Calculated properties

When nine-layer rhombohedral BaO<sub>3</sub>Ru (-3.6% uniaxial strain along [11-20], other dimensions held) is calculated with HSE06 (remark: doubtful: the average over energy may be far from the value at the Fermi level itself, and can even change the other way), the average DOS within approximately ±0.4 eV of the Fermi level is 0.348 states/eV per atom.

We ran r2SCAN on In3Sn2 (P-3m1) and found that its enthalpy of formation is 0.04 eV atom⁻¹.

When BaPbSO6 (P312) is calculated with PET-MAD-S 1.6 (machine-learned potential) (remark: without LO-TO splitting), the highest-frequency Γ mode without LO–TO splitting is 707 cm⁻¹.

We ran r2SCAN on CN<sub>4</sub>Nb<sub>3</sub>V<sub>2</sub> (P3m1) (remark: doubtful: it includes the strain energy of another functional's geometry) and found that its enthalpy of formation is -1.07 eV atom⁻¹.

When Nb<sub>7</sub>V (I4/mmm) is calculated with PBEsol, the crystal density is 8.577 g/cm3, the mean NN distance is 2.789 Å, the lattice constant a is 4.574 Å, the lattice parameter c is 12.98 Å and the V-site bond length averaged over the 8 nearest neighbours is 2.785 Å.

When ordered AlAs<sub>0.5</sub>P<sub>0.25</sub>Sb<sub>0.25</sub> (I-4) is calculated with r2SCAN, the effective mass of electrons is 0.29 m0.

We ran SCAN on NaS<sub>2</sub>Sc (R-3m) and found that its calculated lowest direct bandgap is 2.859 eV.

When Al<sub>2</sub>GaTi<sub>3</sub> (Cmmm) is calculated with PBEsol, the average DOS within approximately ±0.2 eV of the Fermi level is 0.836 states/eV per atom, the G<sub>H</sub> is 73.48 GPa, the modulus of elasticity (Hill average) is 184.0 GPa, the directionally averaged bare plasma frequency is 4.739 eV, the direction-averaged ρλ is 9.274 10⁻¹⁶ Ω m² and the ν<sub>VRH</sub> is 0.252.

We ran PBEsol on AsO<sub>6</sub>SbSc<sub>2</sub> (R3m) and found that its mean atomic volume is 14.5 Å³/atom.

When AlLaPt<sub>2</sub> (R-3m) is calculated with PBEsol, the enthalpy of formation is -1.07 eV atom⁻¹.

When ordered La<sub>3</sub>AsSb<sub>0.5</sub>P<sub>0.5</sub>Bi (C2/m) is calculated with HSE06, the calculated band gap is 0.00 eV.

We ran HISS on Al<sub>6</sub>NbTi<sub>4</sub>W (C2/m) and found that its calculated band gap is 0.00 eV.

When B<sub>2</sub>CaS<sub>4</sub> (Cccm) is calculated with PET-OMat-S (machine-learned potential), the min. optical phonon freq. at Γ (imag. as negative) is 79.60 cm⁻¹, the isotropic average of the lattice thermal conductivity tensor at 300 K is 6.611 W/m-K and the average κ<sub>L</sub> at 300 K (isotopically pure) is 6.894 W/m-K.

When AgBrCs<sub>2</sub> (P4/mmm) (on the lattice of Cs2AgI) is calculated with HSE06, the calculated band gap is 0.96 eV.

When Ga3Al3Sb4As2 (P3m1) is calculated with WC, the mean atomic volume is 26.7 Å³/atom.

When Ti2VAg (P42/mmc) is calculated with optB88-vdW, the enthalpy of formation is 0.09 eV atom⁻¹.

When AsCaMg<sub>2</sub>Sb (P3m1) is calculated with evGW0@r2SCAN, the calculated band gap is 2.05 eV.

We ran r2SCAN+D3(BJ) on BiS<sub>6</sub>Sb<sub>2</sub>Sc (R3m) and found that its effective mass of electrons is 0.27 m0.

When Al6N5As (P31m) is calculated with HSE06 (remark: doubtful), the hole conductivity effective mass (directional harmonic mean) is 1.588 m0.

When AgBi<sub>2</sub>CoIn<sub>2</sub> (F222) is calculated with r2SCAN, the crystal density is 9.745 g/cm3, the mean NN distance is 2.933 Å, the lattice constant a is 5.743 Å, the b lattice parameter is 9.722 Å, the lattice parameter c is 9.941 Å and the Co-site bond length averaged over the 10 nearest neighbours is 2.946 Å.

When CrVO4-type AlO<sub>4</sub>P is calculated with PBEsol (remark: without LO-TO splitting), the highest-frequency Γ mode without LO–TO splitting is 1172 cm⁻¹.

When GaAl4Sb5 (I-4) is calculated with r2SCAN (remark: doubtful), the effective mass of electrons is 0.29 m0.

When PdPt<sub>3</sub>Si<sub>2</sub> (C222) is calculated with HSE06, the mean atomic volume is 15.3 Å³/atom.

We ran HSE06 on Cd<sub>3</sub>S<sub>2</sub>Se (Immm) (remark: doubtful: it includes the strain energy of another functional's geometry) and found that its enthalpy of formation is -0.60 eV atom⁻¹.